{"compound": "half-Heusler TmPdSb", "method": "DFT (PBE)", "remark": "4f moments left out", "net magnetization [μB per atom]": 0.00}
{"compound": "monoclinic Li3MgNbO5", "space_group": "#8", "method": "r2SCAN+U", "net magnetization [μB per atom]": 0.00}
{"compound": "tetragonal HfMo4Sb4", "space_group": "#87", "method": "r2SCAN meta-GGA", "net magnetization [μB per atom]": 0.00}
{"compound": "Na4NbO4Cl", "space_group": "P-1", "method": "DFT (PBE)", "net magnetization [μB per atom]": 0.00}
{"compound": "monoclinic Tl4Ni7(PO4)6", "space_group": "#8", "method": "r2SCAN+U", "remark": "the magnetic order is undecided", "net magnetization [μB per atom]": 0.24}
{"compound": "trigonal CaCu2S2", "space_group": "#164", "method": "HSEsol", "net magnetization [μB per atom]": 0.00}
{"compound": "triclinic KBa2CoO5", "space_group": "#2", "method": "r2SCAN+U", "net magnetization [μB per atom]": 0.56}
{"compound": "hexagonal Na2Ru3Rh3B4", "space_group": "#191", "method": "r2SCAN meta-GGA", "net magnetization [μB per atom]": 0.26}
{"compound": "hexagonal LaPtAs", "space_group": "#194", "method": "r2SCANh", "net magnetization [μB per atom]": 0.00}
{"compound": "K3FeO2", "space_group": "P42/mnm", "method": "r2SCAN meta-GGA", "net magnetization [μB per atom]": 0.00}
{"compound": "Sr3Bi2Fe2O9", "space_group": "Imm2", "method": "r2SCAN meta-GGA", "net magnetization [μB per atom]": 0.00}
{"compound": "rhombohedral Ca2LuNbO6", "space_group": "#146", "method": "r2SCANh", "net magnetization [μB per atom]": 0.00}
{"compound": "tetragonal RbMgAs", "space_group": "#129", "method": "r2SCAN+rVV10", "net magnetization [μB per atom]": 0.00}
{"compound": "hexagonal Na3MgF5", "space_group": "#193", "method": "r2SCAN meta-GGA", "net magnetization [μB per atom]": 0.00}
{"compound": "HoCr2B6", "space_group": "Immm", "method": "DFT (PBE)", "remark": "4f moments left out", "net magnetization [μB per atom]": 0.00}
{"compound": "tetragonal Na2MnF5", "space_group": "#123", "method": "r2SCAN+U", "net magnetization [μB per atom]": 0.00}